Simulation summary

Calculations on Ga2PdPtSc2 (P-6m2) (on the lattice of Ti2PtPdGa2) with HSEsol yield a calculated bandgap energy of 0.0 eV.
With r²SCAN, we obtain for InNi (Cmmm) (at 9 GPa) a calculated bandgap energy of 0.0 eV.